Simulation summary

We ran PBEsol on Mn/1T-ZrS2 monolayer (single adatom) (remark: the same calculation in r2SCAN+rVV10 missed its lab check on metal adatoms; a closer site of lower spin may have been missed) and found that its adatom adsorption energy E_ads (gas-phase atom as zero, negative if bound) is -3.791 eV. When a lone Pb adatom on the Ru(0001)-(1×1)-H surface with H at the fcc sites is calculated with rev-vdW-DF2 (remark: the same calculation in r2SCAN+rVV10 missed its lab check on metal adatoms), the adatom adsorption energy E_ads (gas-phase atom as zero, negative if bound) is -3.150 eV. We ran r2SCAN+rVV10 on a Si adatom on bare TaC(100) (remark: not checked against measurements) and found that its adatom adsorption energy E_ads (gas-phase atom as zero, negative if bound) is -4.729 eV. When Mg_1 on Ni(100) is calculated with RPBE (remark: the same calculation in r2SCAN+rVV10 missed its lab check on metal adatoms), the adatom adsorption energy E_ads (gas-phase atom as zero, negative if bound) is -1.946 eV. When a single Fe adatom on Ir(100) is calculated with RPBE (remark: the same calculation in r2SCAN+rVV10 missed its lab check on metal adatoms), the adatom adsorption energy E_ads (gas-phase atom as zero, negative if bound) is -4.643 eV. When a Sb adatom on bare InP(110) is calculated with HSE06+D3(BJ)//r2SCAN+rVV10 (remark: not checked against measurements), the adatom adsorption energy E_ads (gas-phase atom as zero, negative if bound) is -2.140 eV. We ran PBEsol on Y_1 on Cu(100) (remark: the same calculation in r2SCAN+rVV10 missed its lab check on metal adatoms) and found that its adatom adsorption energy E_ads (gas-phase atom as zero, negative if bound) is -4.628 eV. We ran HSE06+D3(BJ)//r2SCAN+rVV10 on a Fe adatom on bare AlN(10-10) (remark: the same calculation in r2SCAN+rVV10 missed its lab check on metal adatoms) and found that its adatom adsorption energy E_ads (gas-phase atom as zero, negative if bound) is -2.460 eV. We ran rev-vdW-DF2 on C/1T-SnS2 monolayer (single adatom) (remark: not checked against measurements; the adatom is metastable, as it's lower once it enters or rearranges the surface) and found that its adatom adsorption energy E_ads (gas-phase atom as zero, negative if bound) is -4.694 eV. We ran PBEsol on a single W adatom on Rh(111) with a quarter monolayer of O (remark: the same calculation in r2SCAN+rVV10 missed its lab check on metal adatoms; a lower site may have been missed; the adatom is metastable, as it's lower once it enters or rearranges the surface; the added element's arrangement is assumed) and found that its adatom adsorption energy E_ads (gas-phase atom as zero, negative if bound) is -5.979 eV. We ran r2SCAN+rVV10 on a Mn adatom on bare TiC(100) (remark: this method missed its lab check on metal adatoms; functionals disagree on its spin) and found that its adatom adsorption energy E_ads (gas-phase atom as zero, negative if bound) is -1.994 eV. We ran PBEsol on a single W adatom on W(110) with 25% of the surface-layer atoms replaced by Zr (remark: the same calculation in r2SCAN+rVV10 missed its lab check on metal adatoms; the added element's arrangement is assumed) and found that its adatom adsorption energy E_ads (gas-phase atom as zero, negative if bound) is -7.643 eV. We ran PBEsol on Al_1 on Mg(0001) (remark: the same calculation in r2SCAN+rVV10 missed its lab check on metal adatoms) and found that its adatom adsorption energy E_ads (gas-phase atom as zero, negative if bound) is -2.298 eV. We ran RPBE on a single Al adatom on Al(111) at −1.5% biaxial strain (remark: the same calculation in r2SCAN+rVV10 missed its lab check on metal adatoms) and found that its adatom adsorption energy E_ads (gas-phase atom as zero, negative if bound) is -2.389 eV. When a single Mg adatom on clean NiSi(010) (Pnma setting with b as the shortest axis) is calculated with r2SCAN+rVV10 (remark: this method missed its lab check on metal adatoms; probably depends on the cell's size; the thin slab distorts; the surface is metastable, as it has a lower form), the adatom adsorption energy E_ads (gas-phase atom as zero, negative if bound) is -2.691 eV. We ran r2SCAN+rVV10 on a single In adatom on Si(111), with one Cl on each top Si atom (remark: this method missed its lab check on metal adatoms; may depend on the cell and k-mesh) and found that its adatom adsorption energy E_ads (gas-phase atom as zero, negative if bound) is -1.558 eV. When a C monomer on V(110) is calculated with r2SCAN+rVV10 (remark: not checked against measurements; the slab's magnetism may be an artefact), the adatom adsorption energy E_ads (gas-phase atom as zero, negative if bound) is -8.492 eV. We ran rev-vdW-DF2 on a single W adatom on θ-TaN(0001), with a full layer of NH in the places of the next N (remark: the same calculation in r2SCAN+rVV10 missed its lab check on metal adatoms; the adatom is metastable, as it's lower once it enters or rearranges the surface; it has partly or wholly broken a bond of the surface; an idealized termination) and found that its adatom adsorption energy E_ads (gas-phase atom as zero, negative if bound) is -6.673 eV. We ran RPBE on an adsorbed Mn monomer on compressively strained Ag(111) (1.5%, biaxial) (remark: the same calculation in r2SCAN+rVV10 missed its lab check on metal adatoms) and found that its adatom adsorption energy E_ads (gas-phase atom as zero, negative if bound) is -1.347 eV. When Mg_1 on Ta(100) is calculated with RPBE (remark: the same calculation in r2SCAN+rVV10 missed its lab check on metal adatoms), the adatom adsorption energy E_ads (gas-phase atom as zero, negative if bound) is -1.320 eV. We ran rev-vdW-DF2 on a single N adatom on monolayer MoSe2 (remark: not checked against measurements; the adatom is metastable, as it's lower once it enters or rearranges the surface) and found that its adatom adsorption energy E_ads (gas-phase atom as zero, negative if bound) is -2.413 eV. When an isolated Ir adatom on clean β-Mo2N(001) is calculated with rev-vdW-DF2 (remark: the same calculation in r2SCAN+rVV10 missed its lab check on metal adatoms; the adatom is metastable, as it's lower once it enters or rearranges the surface), the adatom adsorption energy E_ads (gas-phase atom as zero, negative if bound) is -6.768 eV. We ran rev-vdW-DF2 on an isolated vanadium adatom supported on monolayer hexagonal BN (remark: the same calculation in r2SCAN+rVV10 missed its lab check on metal adatoms) and found that its adatom adsorption energy E_ads (gas-phase atom as zero, negative if bound) is -0.788 eV. When an adsorbed Pt monomer on the p(2×2) buckled-dimer phase of clean Ge(100) is calculated with rev-vdW-DF2 (remark: the same calculation in r2SCAN+rVV10 missed its lab check on metal adatoms; the adatom is metastable, as it's lower once it enters or rearranges the surface), the adatom adsorption energy E_ads (gas-phase atom as zero, negative if bound) is -5.072 eV. We ran rev-vdW-DF2 on a single Pb adatom on bare α-Al2O3(0001) (remark: the same calculation in r2SCAN+rVV10 missed its lab check on metal adatoms) and found that its adatom adsorption energy E_ads (gas-phase atom as zero, negative if bound) is -1.805 eV. When an isolated Al adatom on clean β-Si3N4(0001) is calculated with PBEsol (remark: the same calculation in r2SCAN+rVV10 missed its lab check on metal adatoms; it lies within the top layers, so is no ordinary adatom; the program warned about an electronic state; the surface is metastable, as it has a lower form), the adatom adsorption energy E_ads (gas-phase atom as zero, negative if bound) is -4.875 eV. We ran RPBE on Pb_1 on Pt(100) (remark: the same calculation in r2SCAN+rVV10 missed its lab check on metal adatoms) and found that its adatom adsorption energy E_ads (gas-phase atom as zero, negative if bound) is -4.661 eV.